Calculated properties

DFT-HSE06 predicts that orthorhombic HgTlAsS3 in Cmce has an electronic permittivity of 7.03, a refractive index of 2.65, a birefringence of 0.085, a reflectance below the gap of 0.204 and an electronic polarisability of 24.0 Å³ per formula unit.
DFT-HSE06 predicts that orthorhombic UAuRbSe3 in Cmcm has an electronic permittivity of 6.37, a refractive index of 2.52, a birefringence of 0.596, a reflectance below the gap of 0.187 and an electronic polarisability of 25.7 Å³ per formula unit.
DFT-HSE06 gives spinel Sn3N4 an electronic permittivity of 6.73, a refractive index of 2.59, a birefringence of 0.000, a reflectance below the gap of 0.197 and an electronic polarisability of 14.5 Å³ per formula unit.
DFT-HSE06 predicts that GeP2S6 in R3 has an electronic permittivity of 6.48, a refractive index of 2.55, a birefringence of 0.539, a reflectance below the gap of 0.190 and an electronic polarisability of 29.5 Å³ per formula unit.
DFT-r2SCAN predicts that orthorhombic Mo3Y2O12 in Pbcn has an electronic permittivity of 2.78, an ionic permittivity of 4.19, a refractive index of 1.67, a birefringence of 0.023, a reflectance below the gap of 0.063 and an electronic polarisability of 31.6 Å³ per formula unit. When Mo3Y2O12 (phase not stated) is measured, the refractive index is 2.031 (at 589 nm).
r²SCAN and r²SCAN+rVV10 predicts that monoclinic CuC4ONH7Cl in C2/m has an electronic permittivity of 2.79, an ionic permittivity of 0.60, a refractive index of 1.67, a birefringence of 0.151, a reflectance below the gap of 0.063 and an electronic polarisability of 13.4 Å³ per formula unit.
DFT-HSE06 predicts that hexagonal Nb2SrBa3O9 in P63/m has an electronic permittivity of 3.65, a refractive index of 1.91, a birefringence of 0.093, a reflectance below the gap of 0.098 and an electronic polarisability of 27.7 Å³ per formula unit.
r²SCAN+rVV10 and HSE06 gives monoclinic Au3Sb2F18 in P21/c an electronic permittivity of 2.61, an ionic permittivity of 2.14, a refractive index of 1.62, a birefringence of 0.163, a reflectance below the gap of 0.055 and an electronic polarisability of 26.7 Å³ per formula unit.
DFT-HSE06 gives Na2UO4 in Pbam an electronic permittivity of 3.30, a refractive index of 1.82, a birefringence of 0.386, a reflectance below the gap of 0.084 and an electronic polarisability of 10.0 Å³ per formula unit.
DFT-r2SCAN gives θ-AlF3 an electronic permittivity of 1.85, an ionic permittivity of 2.80, a refractive index of 1.36, a birefringence of 0.003, a reflectance below the gap of 0.023 and an electronic polarisability of 2.46 Å³ per formula unit. Experimentally, AlF3 (R-3c) has a refractive index of 1.376.
r²SCAN and r²SCAN+rVV10 gives orthorhombic CaKBr3 in Pnma an electronic permittivity of 2.88, an ionic permittivity of 3.66, a refractive index of 1.70, a birefringence of 0.009, a reflectance below the gap of 0.067 and an electronic polarisability of 14.9 Å³ per formula unit.
DFT-HSE06 predicts that monoclinic Ga2CaTeO6 in C2/c has an electronic permittivity of 3.65, a refractive index of 1.91, a birefringence of 0.128, a reflectance below the gap of 0.098 and an electronic polarisability of 15.1 Å³ per formula unit.